Calculated properties

orthorhombic GdRuGe in Pnma | PBE+U | mean atomic volume 19.3 A^3/atom